GGA-PBEsol gives an isolated sheet of HfPtS$_{2}$Te$_{2}$ (+0.75% uniaxial strain along the shortest lattice vector) a theoretical VBM–CBM gap of 0.00 eV.

r²SCAN gives VSi$_{3}$ (Pm$\bar{3}$n) (remark: doubtful: it includes the strain energy of another functional's geometry) a formation energy of 0.10 eV per atom.

WC gives YSc$_{2}$AlN$_{4}$ (Fmmm) (remark: doubtful: the gap is so narrow that the bands may be inverted) a CBM effective mass of 0.18 m0.

MACE-MPA-0 (machine-learned potential) gives VZrGe$_{2}$ (Cmmm) (under 5 GPa pressure) an atomic volume of 16.3 Å3/atom.

GLLB-SC predicts that Sr$_{2}$ZnN$_{2}$ (I4/mmm) ((100) biaxial strain, ε = -1%) has a CBM effective mass of 0.43 m0.

MACE-MPA-0 (machine-learned potential) predicts that Ga$_{2}$GeSiO$_{7}$ (Cm) has an atomic volume of 11.4 Å3/atom.

rSCAN gives AlNbO$_{4}$ (P$\bar{4}$m2) (remark: doubtful) a CBM effective mass of 0.76 m0.

mBJ predicts that orthorhombic ZnSiN$_{2}$ (+3% uniaxial strain parallel to [010]) has a direction-averaged hole mass m$_{h}$ (harmonic mean) of 1.311 m0.

HSE06@PBE gives Pt$_{5}$S$_{7}$Se$_{3}$ (P3m1) (-1.6% uniaxial strain parallel to [1$\bar{1}$00]) (remark: doubtful: the k-points may have missed a band edge, or a crossing of bands) a theoretical VBM–CBM gap of 0.48 eV.

Experiment gives Cr3Si (Pm-3n) a Debye temperature of 439 K (film, from parallel-resistor fit to resistivity curve, Bloch-Grüneisen resistivity fit). PET-OMat-S (machine-learned potential) predicts that A15 Cr$_{3}$Si has a v$_{L}$ (polycrystal) of 8.039 km/s, a polycrystalline transverse sound velocity of 4.665 km/s and a θ$_{D}$ from elastic constants of 682.9 K.

PBE+D3(BJ) predicts that W$_{4}$Se$_{7}$S (Cm) ((001) biaxial strain, ε = -2%) has a theoretical smallest direct gap of 1.147 eV.

WC predicts that FeMnCdPb (P4mm) has a total magnetic moment per atom of 1.49 Bohr magnetons per atom.